[TPSS] C14 NbCo2 (#194): net spin moment = 0.45 μB/atom